| crystal | space group | functional | result | experimental value |
|---|---|---|---|---|
| KICl2 | Pnma | HSE06 | calculated smallest direct gap 3.38 eV | - |
| rock-salt CdSe | - | r2SCANh | calculated smallest direct gap 2.06 eV; calculated SOC-corrected band gap 0.46 eV; D_calc 6.95 g/cm³; E_compound − E_competing phases 113 meV per atom | CdSe (hexagonal, P63mc): band gap 1.7 eV, density 5.655 g/cm³ (single crystal, 298 K); CdSe (phase not stated): band gap 1.74 eV (bulk, direct) |
| (NH4)3PbBiGe2Te4F4 | R3m | HSE06 | calculated smallest direct gap 1.36 eV | - |
| copper platinum titanium oxide CuPt2TiO7 | P-1 | HSE06 | calculated smallest direct gap 2.53 eV; D_calc 8.65 g/cm³; E_compound − E_competing phases 47 meV per atom | - |